Calculated properties

With PBE-D3(BJ), we obtain for zeolitic GeO2 (framework code ATS, P = 6 bar, T = 325 K) a framework energy relative to the quartz phase of 13.8 kJ/mol per T. With VASP (PBEsol with hybrid band edges), we obtain for 10^19.5 cm⁻³ Ga-doped silicon grown at a temperature of 950 °C a log₁₀(p/cm⁻³) of 19.50, a log10(compensating charge concentration [cm^-3]) of 14.62 and a chemical-potential supersaturation of -0.0415 eV.